| formula | symmetry | case | theory | remark | result |
|---|---|---|---|---|---|
| hexagonal TiNb$_3$C$_2$N$_2$ | P$\bar{6}$m2 | (11$\bar{2}$0) face, 4.6 Å thick | DFT (PBE) | - | average nearest-neighbor distance ⟨d$_{NN}$⟩ 2.023 Å; extent of the slab's atomic coordinates along the surface normal 3.080 Å; minimum nearest-neighbour distance 1.930 Å |
| MnFe2Ni3 | Pmmm | - | PET-OMat-S (machine-learned potential) | without LO-TO splitting | highest-frequency Γ mode without LO–TO splitting 277 cm-1 |
| NbWSi4 | C2/m | - | PET-OMAD-S (machine-learned potential) | - | wavenumber of the lowest-lying optical phonon at the Brillouin zone centre (negative if imaginary) 166.8 cm-1 |
| GeSc$_2$Te$_4$ | - | point defect $\mathrm{In_{Ge}}$ in a sheet, substitution level 1/4 | DFT (PBEsol) | - | work function Φ 5.31 eV |
| tetragonal LiBe$_2$PbGe | P4/nmm | point defect $\mathrm{As_{Ge}}$, substitution level 1/6 | DFT (PBE) | - | mean density of states in a window of roughly ±0.4 eV centred on E$_F$ 0.199 states/eV per atom |
| trigonal VMoN$_2$ | P$\bar{3}$m1 | - | r2SCAN meta-GGA | - | cell length a 2.805 Å; unit-cell parameter c 5.468 Å; crystal density 7.795 g cm⁻³; average nearest-neighbor distance ⟨d$_{NN}$⟩ 2.091 Å; minimum nearest-neighbour distance 2.061 Å |
| trigonal In$_6$N$_5$P | P3m1 | point defect $\mathrm{Sn_{In}}$ (site 2 of 6), substitution level 1/24 | PET-OMat-S (machine-learned potential) | - | substitution energy 0.27 eV |
| monoclinic CaMgMn$_3$O$_8$ | Cm | - | TPSS | doubtful: it includes the strain energy of another functional's geometry | enthalpy of mixing ΔH$_{mix}$ from the C2/m end members Ca$_2$Mn$_3$O$_8$ and Mg$_2$Mn$_3$O$_8$ 16.89 meV atom⁻¹ |
| hexagonal ordered Zr$_{0.5}$Ti$_{0.5}$N | P$\bar{6}$m2 | point defect $\mathrm{V_{Zr}}$ (q = 0), 36-atom host supercell, chemical potentials taken from the elemental phases | MACE-MPA-0 (machine-learned potential) | - | ΔE$_f$ 3.32 eV |
| orthorhombic TaNbWC$_3$ | Imm2 | - | DFT (PBE) | - | cell length a 3.135 Å; unit cell dimension b 4.439 Å; unit-cell parameter c 9.438 Å; crystal density 12.48 g cm⁻³; average nearest-neighbor distance ⟨d$_{NN}$⟩ 2.210 Å; minimum nearest-neighbour distance 2.202 Å |
| trigonal HfMoCN | P3m1 | - | MACE-MPA-0 (machine-learned potential) | - | bulk modulus B 259 GPa |
| TaNbSb2 | Imm2 | (010) surface, 9.3 Å film | LAK | - | work function Φ 4.61 eV |